Simulation summary

| crystal | symmetry | system | method | remark | result |
|---|---|---|---|---|---|
| amorphous InGa$_3$Zn$_2$O$_8$ capped with amorphous Al$_2$O$_3$ | - | Zn atom (bonded to 4 O at 1.89 to 2.10 Å; 1.3 Å from the defect's centre; 2.1 Å into the amorphous InGa3Zn2O8 from the interface) at a Ga vacancy with added H (charge -2; 1.6 Å into the amorphous InGa3Zn2O8 from the interface) in a stack | HSE | one small model of the interface; includes a wider rearrangement of the stack; atoms move off their sites | ground-state Zn partial charge from intrinsic atomic orbitals 1.53 e |
| zinc-blende ZnSe | F-43m | N on Se's site next to a vacancy of Se, charge +1, Cs symmetry, local vibrational mode: the highest of 4, mainly a stretch of Zn-N | r²SCAN | the structure may be metastable in r2SCAN | ν$_{harm}$(¹⁵N) − ν$_{harm}$(¹⁴N) for isotopic substitution of the defect N -18.6 cm⁻¹ |
| thermal ALD, film: CoSi$_2$, starting surface: CoSi$_2$(111), Si-terminated, pulse sequence: CoH(PF$_3$)$_4$, SiH$_4$, H$_2$ | - | doses: 10 Pa for 2 s then 100 Pa for 10 s then 100 Pa for 10 s, with 5 s purges | a mean-field microkinetic model on r2SCAN+rVV10//rev-vdW-DF2 (worse than guessing on published processes) | this model missed its lab check; growth from the precursor alone may be false; no growth of CoSi2; that may be false, as this functional puts deposition too far uphill | net Co atom uptake per ALD cycle at 100 °C 0.00 atoms/nm²; net Si atom uptake per ALD cycle at 100 °C 0.00 atoms/nm²; net Co atom uptake per ALD cycle at 200 °C 0.00 atoms/nm²; net Si atom uptake per ALD cycle at 200 °C 0.00 atoms/nm² |
| a-In-Zn-O (cation ratio In:Zn = 2:1) | - | O atom (bonded to 3 In at 2.04 to 2.12 Å) (the higher in coupling of 2 such), non-defective cell, melt-quench realization 3 | LAK on r2SCAN geometries | such values missed their lab check; a learned potential made the glass | ¹⁷O QCC (C_Q) 3.60 MHz |